Calculated properties

[r²SCAN] Ca2Ni6GaC [R-3m]: mass per unit volume = 6.073 g/cm^3, mean distance to the closest neighbouring atom = 2.134 angstrom, unit cell dimension a = 5.275 angstrom, cell length c = 17.50 angstrom, mean bond length between the Ga site and its 6 nearest neighbours = 2.423 angstrom